compound; symmetry; theory; remark; calculated energy depth to which empty surface states extend into the bandgap [eV]; calculated energy by which filled surface states extend into the bandgap [eV]; calculated total in-gap energy width of surface states [eV]
ruarsite (RuAsS); P21/c, no. 14; a search for surface states (r2SCAN); may differ on a face or cut of like energy; 0.18; 0.50; 0.68